formula	space group	functional	theoretical Eg (direct) [eV]
LiCdSeH	R-3m	HSE06 hybrid DFT	2.924